Simulation summary

We ran vdW-DF2 on MoO2Cl2 adsorption on TiN(111) carrying a complete F overlayer in the positions of the next N plane (molecular adsorption, coverage 1.08 nm⁻²) (remark: partly dissociated, with a bond stretched by over 18%; an idealized termination; at best metastable, as a reacted form is lower in r2SCAN+rVV10; a bond of the surface opens) and found that its shortest O-Ti bond length between adsorbate and surface is 2.01 Å.